Simulation summary

formula & symmetry & case & theory & result \\
\hline
BaCdTiSe4 & P2_1/m, No. 11 & - & MN15 & calculated bandgap energy 3.55 eV \\
CoCuInBi & Pmc21 & (010) surface, 5.5 Å film & PBEsol+SOC & surface energy per unit area 0.51 J m-2 \\